We ran DFT-PBE on a (001) film of CsCl (about 14 Å thick) and found that its theoretical E<sub>gap</sub> is 4.87 eV.
We ran DFT-PBEsol on a (001) slab of MnS (roughly 12 Å in thickness, outermost Mn sites occupied by Fe) and found that its theoretical E<sub>gap</sub> is 0.00 eV.